GGA-PBEsol predicts that monoclinic GeSi3O8 in P2/m (-0.8% uniaxial strain along [100]) has a longest center-to-vertex distance in the Ge coordination polyhedron of 1.921 Å and a strain averaged over the two transverse directions of 0.239 %. GGA-PBEsol gives rhombohedral Zn5S3Te2 in R3m (-1% uniaxial strain along [11-20]) a c of 49.05 Å, a calculated density of 5.026 g/cc, an average nearest-neighbor distance ⟨d_NN⟩ of 2.391 Å, a smallest first-neighbour distance of zinc of 2.299 Å, a longest center-to-vertex distance in the Zn coordination polyhedron of 2.622 Å and a strain averaged over the two transverse directions of 0.285 %.